{"compound": "Sr4Ni3PdIn4", "space_group": "Pm", "system": "(010)-plane biaxial strain: +2%, cell clamped out of plane", "method": "r2SCAN meta-GGA", "remark": "doubtful", "energy relative to the unstrained cell [meV/atom]": 6.138}
{"compound": "TiVCSi", "space_group": "P-3m1", "method": "DFT (PBEsol)", "remark": "without LO-TO splitting", "highest zone-center phonon frequency [cm⁻¹]": 683}
{"compound": "CeGd2In3", "space_group": "P4/mmm", "method": "PET-OMat-S (machine-learned potential)", "bulk modulus [GPa]": 40}
{"compound": "InGaF6", "space_group": "R-3", "method": "r2SCAN meta-GGA", "remark": "doubtful", "hole mass (harmonic mean over directions) [m_e]": 3.157}
{"compound": "Co3Ni", "space_group": "R-3m", "method": "LDA+SOC", "density of states within about 0.2 eV of the Fermi level [states/eV per atom]": 1.181, "largest spin moment on one atom [μB]": 1.524, "largest orbital moment on one atom, in size [μB]": 0.064}
{"compound": "MgCd2Zn4Te7", "space_group": "R3m", "method": "PET-OMat-S+D3(BJ) (machine-learned potential)", "lowest optical phonon at the zone centre (negative if imaginary) [cm⁻¹]": 17.58}
{"compound": "La2ZnSb4", "space_group": "P-4m2", "method": "MS0", "volume [Å³ per atom]": 28}
{"compound": "ZrIrAl", "space_group": "P-62m", "method": "DFT-LDA", "density of states within about 0.2 eV of the Fermi level [states/eV per atom]": 0.588}
{"compound": "NbAl5", "space_group": "R32", "method": "DFT-LDA", "formation energy [eV per atom]": -0.2}
{"compound": "Y2ScAlO6", "space_group": "R-3", "system": "+1.6% [0001] uniaxial strain", "method": "SevenNet-l3i5 (machine-learned potential)", "remark": "without LO-TO splitting", "highest zone-center phonon frequency [cm⁻¹]": 678}
{"compound": "HfMoSe4", "space_group": "P-3m1", "method": "rVV10", "shear modulus (Hill average) [GPa]": 26.18, "Young's modulus (Hill average) [GPa]": 64.28, "elastic constant C11 [GPa]": 108.8, "elastic constant C12 [GPa]": 19.07, "elastic constant C13 [GPa]": 17.63, "elastic constant C33 [GPa]": 50.48}
{"compound": "BaAgPO4", "space_group": "P-42c", "method": "HSE06 hybrid DFT", "reflectance at 589 nm [%]": 5.010, "refractive index at 589 nm": 1.577, "extinction coefficient at 589 nm": 0.000, "refractive index at 193 nm": 1.730, "extinction coefficient at 193 nm": 0.131}